Computed values

At the HSE level, Mo(Mg) in post-perovskite magnesium metagermanate (Cmcm, #63) (1 in 6) (remark: doubtful: it includes the strain energy of another functional's geometry) shows a ΔE_sub of 5.92 eV.

According to r²SCAN, Zr(Sc) (site 3 of 3) in Zn4Sc5Mg (P4/mmm, #123) (1 in 20) has a ΔE_sub of 0.34 eV.

According to r²SCAN-L, Ir(Cr) in L12 Pt3Cr (Pm-3m, #221) (1 in 8) (remark: doubtful: it includes the strain energy of another functional's geometry) has a ΔE_sub of 1.68 eV.

According to WC, As(Te) (site 5 of 7) in HgCd5MgTe7 (P1, #1) (1 in 14) (remark: doubtful: it includes the strain energy of another functional's geometry) has a ΔE_sub of 1.35 eV.

At the MACE-MPA-0 (machine-learned potential) level, Ir(Pt) (12-fold site) in InPt5Ge (P4/mmm, #123) (1 in 20) shows a ΔE_sub of 1.02 eV.

At the r²SCAN level, As substituting for S (site 3 of 5) in Zn7S5Te2 (P1) (1 in 10) (remark: doubtful) shows a ΔE_sub of 2.20 eV.

According to GGA-PBEsol, Sn(As) in Al2Cs2As2O9 (P-1, #2) (1 in 8) (remark: doubtful: two programs disagree under PBEsol) has a ΔE_sub of 2.70 eV.

According to PET-OMat-S+D3(BJ) (machine-learned potential), Al(Si) in cubic strontium disilicide (1 in 16) has a ΔE_sub of 0.24 eV.

At the r²SCAN level, Cd(Au) (site 4 of 5) in InAu12Mg3 (P4/mmm, #123) (1 in 24) shows a ΔE_sub of 0.11 eV.

At the PET-OMat-S (machine-learned potential) level, Sn(Bi) (site 4 of 4) in Bi8Te3 (C2/m, #12) (1 in 24) (remark: doubtful: it includes the strain energy of another functional's geometry) shows a ΔE_sub of 0.25 eV.

At the SOGGA level, Ga(Si) in La5Si2Sb (Fmmm, #69) (1 in 8) (remark: doubtful: it includes the strain energy of another functional's geometry) shows a ΔE_sub of 0.50 eV.

According to GGA-PBEsol, Ga(Al) in AlPt3 (I4/mcm, #140) (1 in 8) has a ΔE_sub of 0.97 eV.